Computed values

compound; symmetry; case; functional; remark; result; experiment
baddeleyite (zirconium dioxide); -; (Sc(Zr)–Nb(Zr)) defect complex, charge +1, spin 1/2, about C1 symmetry, nucleus: Zr with 7 O at 2.06 to 2.26 Å, 2.26 Å from the atom with the most spin; PBEsol on HSE06 geometries; "a lower, rearranged state exists; the isotropic part lacks core polarization"; Zr-91 spin-dipolar hyperfine constant A_dip (A∥ = A_iso + 2A_dip) 0.24 MHz; -
tantalum diboride; P6/mmm; vacancy-mediated migration of Na, on Ta's site, paired with a vacancy of Ta; RPBE on r2SCAN geometries; "not checked against measurements; a structure wasn't relaxed in its final electronic state; activation energies built on it missed their lab check"; "migration energy in the (001) plane 6.39 eV; E_m (3D), upper bound 8.29 eV; highest transition-state energy among the impurity hops, referenced to the ground-state impurity–vacancy complex 3.20 eV"; -
dimolybdenum nitride; I4_1/amd; freestanding [110]-oriented nanowire, 0.48 nm in diameter,, 9 atoms per repeat, as Mo6N3; r²SCAN; "partly reconstructed from the ideal cut; magnetic here, unlike the bulk, perhaps spuriously; functionals differ widely on its moments; another spin state competes"; calculated E_g 0.27 eV; undoped Mo2N (phase not stated): band gap = 0 eV (a metal, no gap)
non-crystalline TiSi2O6; -; reaction Si-O + H2O → Si-OH + H-O of one molecule with one Si-O bond, at one 1.61 Å bond picked as typical, with the attacked Si bonded to 4 O, and the leaving O to 2 Si at an angle of 155° to the bond; PBE0-D3(BJ) on r2SCAN+rVV10 geometries; "the same calculation in r2SCAN+rVV10 missed its lab check on reaction energies; a learned potential made the glass; other bonds change too; the search is unsure in glasses with a metal"; product-state energy with the free molecule plus empty glass as the zero of energy (negative = more stable) -0.08 eV; -
4H-silicon carbide; -; Zn(Si) center, on the hexagonal site of Si, net spin 2 μB at charge 0 and 1 μB at charge -1, in a metastable form at charge 0 and -1; r²SCAN; "the spin is unsure; from an extrapolated curve; such barriers missed their lab check, and real ones can be far lower"; classical h⁺ capture barrier (CCD curve crossing, q_initial = -1) 0.17 eV; -
m-hafnia; -; (W(Hf)–Sn(Hf)) defect complex, charge 0, spin 1, about C1 symmetry, nucleus: Hf with 7 O at 2.04 to 2.25 Å, 3.41 Å from the atom with the most spin; HSE; -; "Voronoi spin population of the atom 0.003 electrons; atomic d spin population ρ_d (PAW sphere) 0.002 electrons"; -
rhombohedral LAO; -; Si(i) center; r²SCAN; -; "nearest-neighbour Si–O distance, charge state +4 1.59 Å; nearest-neighbour Si–O distance, charge state +3 1.71 Å; nearest-neighbour Si–O distance, charge state +2 1.78 Å; nearest-neighbour Si–O distance, charge state +1 1.84 Å; nearest-neighbour Si–O distance, charge state 0 1.87 Å"; -
gas-phase dissociation Sc(NMe2)2(OH)⁻ → Sc(NMe2)2⁻ + OH; -; -; ωB97M-V//ωB97X-D3(BJ); not checked against measurements; dissociation energy at 0 K 5.11 eV; -
excess Zr atom in non-crystalline Cu50Ta50; -; relaxed from the largest voids, mean over sites; r²SCAN; "not checked against measurements; a learned potential made the glass"; dissolution energy relative to bulk Zr 0.49 eV; -
(101) surface of α-cristobalite SiO2 with a single-silanol density of 4.9 nm⁻²; -; "W atom (in a molecule with no bond to the surface; bonded to 4 N) of intact adsorbed W(NtBu)2(NMe2)2, coverage 0.61 per nm²"; HSE06 ΔSCF on r2SCAN+rVV10 geometries; "not checked against measurements; less sure for a transition metal in a compound"; core-level W 4f7/2 binding-energy shift (relative to W bonded to 4 N in gaseous W(NtBu)2(NMe2)2) 0.62 eV; -
AlClF2* on Al-terminated Ni2Al3(10-11); -; -; rev-vdW-DF2; -; "change in zero-point energy upon adsorption 0.01 eV; Bader charge on the adsorbate (net) -1.42 e; adsorption-induced work function change at a coverage of one adsorbate per 1.21 nm² 0.79 eV; highest adsorbate normal-mode frequency (harmonic approximation) 539 1/cm"; -
amorphous ternary oxide containing indium and zinc in a mole ratio of 5 to 1; -; "O atom (bonded to 3 In; to 4 In without the defect; 3.34 Å from the defect) at interstitial H (charge -1; as a hydroxyl; nearest metals Zn at 2.4 Å, In at 2.6 Å, In at 2.9 Å, In at 3.0 Å and In at 3.0 Å)"; HSE06 on r2SCAN geometries; "such values missed their lab check; a learned potential made the glass; the structure isn't a minimum in HSE06; it may ionize in a larger cell; metals trap two of the electrons, and in HSE06 such forms are almost never as stable as charge +1; includes a lasting rearrangement of the glass"; nuclear quadrupole coupling constant C_Q of ¹⁷O 2.88 MHz; -
amorphous In-Ga oxide (In:Ga = 1:5); -; "Ga atom (bonded to 4 O; 2.72 Å from the defect) at interstitial H (charge -1; as H on metal; nearest metals Ga at 1.5 Å, Ga at 2.7 Å, Ga at 2.8 Å, Ga at 2.9 Å and Ga at 3.1 Å)"; r²SCAN; "such values missed their lab check; a learned potential made the glass; usually not the lowest form at this charge; the sign means little, as η is near 1"; "gallium-71 quadrupolar coupling C_Q -17.0 MHz; EFG asymmetry parameter η 0.90"; -
aqueous conversion of [WO2(C3H3O4)2(H2O)] (octahedral, singlet, ligand bound by 3 carboxyl O, protonated at carboxyl O ×2) to [WO2(C3H3O4)2] (octahedral, singlet, ligand bound by 4 carboxyl O, protonated at carboxyl O ×2); -; "balanced by liquid water; ligand, in any protonation state: malonate"; ωB97M-V/SMD//B3LYP-D4 with 12 explicit outer waters and a learned potential's vibrations; "not checked against measurements; unsure by about 10 kJ/mol; a species often fell apart among outer waters"; standard Gibbs energy change (ΔG°, 25 °C) 18.0 kJ mol⁻¹; -
SiH3CH3 adsorbate on the Si termination of Mo3Si(110) with an existing CH3 adlayer (7.4 CH3 nm⁻²); -; 1.35 nm² cell; RPBE//rev-vdW-DF2; "the same calculation in rev-vdW-DF2 missed its lab check on clean surfaces; the layer rearranges into a higher form than its reference, and a lower one may exist; the layer has a lower arrangement that the search missed"; "adsorption energy, with more negative values meaning stronger binding 1.06 eV; shift in adsorption energy vs. the clean surface (positive if weaker) 1.81 eV"; -
aqueous reaction in which the HO2⁻ anion oxidizes the germanium–silicon bond of the SiGe model cluster Ge(OH)3-SiH3; -; 3 further explicit waters, etchant at 1 mol/L, multistep oxidation; ωB97M-V/C-PCM//B3LYP-D4; "this method missed its lab check; the change with temperature is unreliable; ωB97M-V's barriers for Ge and SiGe are far above those from measured etch rates"; per-bond log10 TST rate (rate in s⁻¹) for 1 M etchant at T = 80 °C 0.6; -
trinickel silicide; Pm-3m; Cl(i) center, most stable site, Cl next to 6 Ni, Cl taken from HCl with release of H2; r²SCAN; "not checked against measurements; the small cell strains the interstitial, raising its energy"; "heat of solution without zero-point correction 7.54 eV; E_sol (with ZPE) 7.57 eV"; -
monoclinic gallium(III) oxide; -; (Vac(O)–C(O)) defect complex, on the O site with 3 Ga neighbours at a mean 1.91 Å and the O site with 4 Ga neighbours at a mean 2.01 Å, net spin 1 μB at charge +1 and 0 μB at charge 0, in a metastable form at charge +1; DD-r2SCAN; "one charge is never the lowest (negative U); the host also self-traps holes; from an extrapolated curve; such barriers missed their lab check, and real ones can be far lower"; classical h⁺ capture barrier (CCD curve crossing, q_initial = 0) 1.10 eV; -
initially bare Au(100), after adsorbing 8.9 H per nm²; -; removal of one surface atom as AuH(g), 1.34 nm² cell; rev-vdW-DF2//r2SCAN+rVV10; "not checked against measurements; an upper bound"; energy of removal at the most favourable site found, using surface ligands where any are needed 2.45 eV; -
amorphous Ga-Zn oxide (Ga:Zn = 2:1); -; "O atom (neighbours Ga at 1.89 Å (which has 3 O), Ga at 1.89 Å (4 O), Zn at 1.95 Å (4 O); 3.06 Å from the defect) at an O vacancy (charge 0; the missing O was bonded to 3 Ga; nearest metals Ga at 1.3 Å, Ga at 1.8 Å, Ga at 2.9 Å, Zn at 3.4 Å and Ga at 3.5 Å)"; r²SCAN; "such values missed their lab check; a learned potential made the glass; includes a lasting rearrangement of the glass"; "nuclear quadrupole coupling constant C_Q of ¹⁷O 3.97 MHz; EFG asymmetry parameter η 0.23"; -
Pd_i in a-SiN:H ([H] = 20 at.%); -; charge -1, Fermi level at mid-gap, mean over cells' lowest sites; HSE06 on r2SCAN geometries; "not checked against measurements; the glass is a bond-switching model; the guest binds to a flaw of the glass in some cells"; insertion energy relative to an isolated Pd atom -1.05 eV; -
bare rutile TiO2(110); -; ordered monolayer of the carboxylic acid C13H10O2 (R-COOH → RCOO* + H*, R = biphenyl-4-yl, H* on a surface anion); BEEF-vdW on rev-vdW-DF2 geometries; "not checked against measurements; sensitive to the slab's thickness; a small difference, which magnifies errors"; differential reaction energy per molecule from 2.61 to 3.49 molecules/nm² (negative = favorable) -1.6 eV; -
gas-phase formation of Ta(C2H5)(CH3)2Cl2 and Zn(C2H5)(CH3) from Ta(CH3)3Cl2 and Zn(C2H5)2 via ligand exchange; -; -; ωB97X-D3(BJ); -; "first reactant's reacting Ta–C bond length 2.14 Å; Mayer bond order of the first reactant's reacting tantalum–carbon bond 1.10; Hirshfeld partial charge on the Ta atom of the first reactant 0.68 e; length of the reacting Zn–C bond in the second reactant 1.96 Å; Mayer bond order of the reacting Zn-C bond in the second reactant 0.97; Hirshfeld (stockholder) charge of zinc in the second reactant 0.48 e"; -
pristine wurtzite ZnO(10-10); -; "C atom (in C5H7O2; bonded to H and 2 C) of reacted acetylacetone (enol) (split into C5H7O2 (on Zn) and H (on O)), coverage 0.75 per nm²"; HSE06 ΔSCF on r2SCAN+rVV10 geometries; "not checked against measurements; other products may be lower"; C 1s XPS chemical shift vs. C bonded to H and 2 C in the free acetylacetone (Hacac) molecule -0.71 eV; -